Computed values

With r2SCAN+rVV10, we obtain for monoclinic PtTeICl in P21/m an electric field gradient (EFG) Vzz at chlorine nuclei of -6.77 ×10²¹ V/m², a Cl-site field-gradient asymmetry parameter of 0.58, a magnitude of CQ(Cl) of 13.4 MHz and a highest zero-field quadrupole resonance frequency of the Cl nuclei of 7.05 MHz. Calculations on orthorhombic ordered Sr0.25Ca0.75 in Pmm2 with DFT (r2SCAN) yield a minimum Ca–Ca interatomic distance of 3.99 Å and a shortest Sr–Ca bond length of 4.03 Å. With DFT (r2SCAN), we obtain for rhombohedral Cu2AgSn4 in R-3m a stiffness coefficient c11 of 108 GPa, a stiffness coefficient c12 of 63.6 GPa, a stiffness coefficient c13 of 53.5 GPa, a stiffness coefficient c33 of 113 GPa, a stiffness coefficient c44 of 29.5 GPa and a stiffness coefficient c14 of -7.5 GPa. With DFT (r2SCAN), we obtain for tetragonal Sr2CuAu3Ge4 in P-4m2 a volume-specific absorption cross-section σ_abs/V of a small sphere in H₂O (400–700 nm) of 24 μm²/μm³ and a volume-specific absorption cross-section σ_abs/V of a small sphere in H₂O (700–1350 nm) of 5.9 μm²/μm³. Calculations on orthorhombic Sc2Rh2Zn in Immm with DFT (r2SCAN) yield an imaginary part of the interband dielectric function at 0.5 eV of 36, an imaginary part of the interband dielectric function at 0.75 eV of 41, an imaginary part of the interband dielectric function at 1 eV of 36, an imaginary part of the interband dielectric function at 1.25 eV of 18, an imaginary part of the interband dielectric function at 1.5 eV of 13 and an imaginary part of the interband dielectric function at 2 eV of 16. Calculations on orthorhombic Sc6Ge5 in Ibam with DFT (r2SCAN) yield an average Bader volume of Sc of 11.8 Å^3 and an average Bader volume of Ge of 29.2 Å^3. With DFT (r2SCAN), we obtain for tetragonal ScCoAs2 in P4/nmm a free-carrier plasma energy without interband screening of 4.30 eV, an unscreened plasma energy (minimum over polarisation directions) of 2.96 eV, a lowest plasmon frequency of 19.03 eV, a localized surface plasmon resonance quality factor −ε1/ε2 at 633 nm of 0.43, a solar absorptance at zero transmittance of 38 % and a luminous transmittance of a 10 nm thick film of 29 %. With hybrid DFT (HSE06), we obtain for tetragonal Rb2TlV2F7 in I4/mmm a computed band gap of 2.86 eV.